Calculated properties

Q: What does PBEsol give for Ru (space group Fm-3m) (under a constant hydrostatic pressure of 8 GPa, in shear on (111) along [11-2], other stresses relaxed, stress and strain counted from the hydrostatic state)?
A: The true shear stress τ at γ = 1.4% is 2.29 GPa, the true shear stress τ at γ = 3.5% is 5.66 GPa and the true shear stress τ at γ = 7% is 11.5 GPa.

Task: estimate the RPBE result for RuSi (space group Pm-3m) (under a constant hydrostatic tension of 2 GPa, in shear on (110) along [001], other stresses relaxed, stress and strain counted from the hydrostatic state) (remark: past the first instability in r2SCAN).
Answer: true shear stress τ at γ = 14% 10.1 GPa, true shear stress τ at γ = 17.5% 11.9 GPa, true shear stress τ at γ = 21% 13.0 GPa, true shear stress τ at γ = 24.5% 13.5 GPa, true shear stress τ at γ = 28% 13.7 GPa and true shear stress τ at γ = 31.5% 13.7 GPa

Task: estimate the PBEsol result for ZrN (space group Fm-3m) (in shear on (110) along [1-10], other stresses relaxed).
Answer: true shear stress τ at γ = 1.4% 3.17 GPa, true shear stress τ at γ = 3.5% 7.96 GPa, true shear stress τ at γ = 7% 15.7 GPa and true shear stress τ at γ = 10.5% 22.2 GPa